formula	space group	method	G_iso [GPa]	isotropic Young's modulus [GPa]	isotropic Poisson's ratio	elastic modulus C11 [GPa]	elastic modulus C12 [GPa]	elastic modulus C13 [GPa]	experiment
strontianite (strontium carbonate)	Pnma	BEEF-vdW	27.9	71.2	0.277	66.8	25.5	34.8	shear modulus 32 GPa (strontianite (aragonite type), single crystal, 298 K, aggregate from single-crystal stiffnesses, Brillouin spectroscopy)